Calculated properties

* AgAu₂CuNa₁₂O₈ (space group Amm2, no. 38): HSEsol (remark: doubtful: it includes the strain energy of another functional's geometry) mixing energy relative to Na₆AuCuO₄ and Na₆AuAgO₄ in the Cmmm structure 1.080 meV atom⁻¹
* Ge₄S₃Se, 2D form: DFT (PBEsol) (remark: doubtful: it includes the strain energy of another functional's geometry) mixing enthalpy ΔH_mix with respect to GeSe and GeS in the same 2D structure 5.611 meV atom⁻¹
* B₂ScTa (space group Pmn2₁, no. 31): rev-vdW-DF2 DOS within ~0.2 eV of E_F 0.509 states/eV per atom
* (111)-oriented Ni surface (space group Fm3̄m, no. 225), 8.1 Å slab: WC (remark: doubtful: it includes the strain energy of another functional's geometry) surface energy 2.3 J/m^2; vs experimental value: Ni (Fm-3m): mean surface energy 1.82 J/m²
* Cl₆CsSnTl (space group F4̄3m, no. 216): PET-OMAD-S (machine-learned potential) highest phonon frequency at q = 0 for the cell used in the calculation 296.6 cm⁻¹
* (110)-oriented B2 AlNi surface (space group Pm3̄m, no. 221), 10.1 Å slab: DFT (PBEsol) average nearest-neighbour interatomic distance 2.441 Å, distance between the top and bottom atomic planes of the slab 8.256 Å, shortest interatomic distance 2.393 Å
* NiPt₂RuSi₄ (space group Pm, no. 6): r2SCAN meta-GGA DOS within ~0.4 eV of E_F 0.306 states/eV per atom
* Mg₃Te₄Zn (space group P4̄3m, no. 215), Ag substituting for Mg (Ag(Mg)), site fraction 1/12: AM05 (remark: doubtful) total magnetization of the cell 0.249 Bohr magnetons, maximum local spin moment 0.025 Bohr magnetons
* (0001)-oriented beta-N₄Si₃ surface, 4.4 Å slab: DFT (PBEsol) theoretical E_gap 1.3 eV; vs experimental value: bulk N4Si3 (amorphous): band gap 5.0 eV (stoichiometric)
* SSeSn, neutral Se vacancy defect (v(Se)) in a sheet, simulation box of 36 atoms: DFT (PBE) work function φ 4.9 eV
* Cd6S5Se (space group P3m1), Ag substituting for Cd (site 3 of 6), 16.7% Ag: DFT (PBEsol) theoretical gap between the highest occupied and lowest unoccupied levels 0.000 eV
* HgMg3S2Se2 (space group P3m1), (11-20) surface, 4.1 Å film: r2SCAN meta-GGA surface energy 0.3 J/m^2
* (112̄0)-oriented AlInPSb surface (space group R3m, no. 160), 8.4 Å slab: DFT (PBEsol) average nearest-neighbour interatomic distance 2.501 Å, distance between the top and bottom atomic planes of the slab 7.693 Å, shortest interatomic distance 2.357 Å
* In₄STe₃, 2D form: DFT (PBE) (remark: doubtful) EA 4.3 eV
* MgSSeZn (space group I2₁2₁2₁, no. 24): PET-OMat-S+D3(BJ) (machine-learned potential) V/N 22 Å³ per atom
* GaAlP2 (space group P3m1), neutral P-on-Ga antisite, 36-atom cell, from the pure elements: PET-OMat-S+D3(BJ) (machine-learned potential) defect formation enthalpy ΔH_f 2.4 eV